We ran r2SCAN, of the electrons alone, at long wavelengths on Ba3V2O8 (space group R-3m) and found that its birefringence is 0.011 and its refractive index is 1.918.